gaseous Hf(GeH3)(NMe2)3, name: tris(dimethylamido)(germyl)hafnium by G0W0@ωB97X-D3(BJ)//ωB97X-D3(BJ) (remark: not checked against measurements) → negative of the energy of occupied level 1 relative to vacuum, counted from the highest, degenerate levels grouped 8.3 eV, negative of the energy of occupied level 2 relative to vacuum, counted from the highest, degenerate levels grouped 8.6 eV, negative of the energy of occupied level 3 relative to vacuum, counted from the highest, degenerate levels grouped 8.7 eV, negative of the energy of occupied level 4 relative to vacuum, counted from the highest, degenerate levels grouped 10.9 eV, negative of the energy of occupied level 5 relative to vacuum, counted from the highest, degenerate levels grouped 11.4 eV, negative of the energy of occupied level 6 relative to vacuum, counted from the highest, degenerate levels grouped 13.2 eV
gaseous Rh(OOH)F5 by ωB97M-V//ωB97X-D3(BJ) (remark: spin-contaminated; a ground state's spin is unsure; a species has a lower, rearranged form) → energy of the quartet relative to the doublet 1.6 kJ/mol
wurtzite ZnO(10-10) bearing 11.9 F per nm² after fluorination, surface O atom (bonded to 4 Zn; 1.7 Å below the adsorbate-free surface's top heavy atom) beside reacted B2H6 (rearranged), at a coverage of 0.75/nm² by PBEsol ΔSCF on r²SCAN+rVV10 geometries (remark: its lab check passed, but had no case like this; the surface is metastable, as it has a lower form; other products may be lower) → O 1s binding energy (referenced to the vacuum level of the adsorbate-free surface, calibrated to one measured line) 537.16 eV, O 1s core-level shift with respect to the substrate line -0.03 eV
α-Al$_{2}$O$_{3}$ (R-3c), Zr$_{Al}$-H$_{i}$ complex, charge -1, spin 1/2, about C1 symmetry, nucleus: Al with 6 O at 1.82 to 1.98 Å, 3.63 Å from the atom with the most spin by DFT-HSE06 (remark: the isotropic part lacks core polarization) → ²⁷Al isotropic hyperfine coupling constant 17.8 MHz, b(²⁷Al) = (A$_{∥}$ − A$_{iso}$)/2 0.85 MHz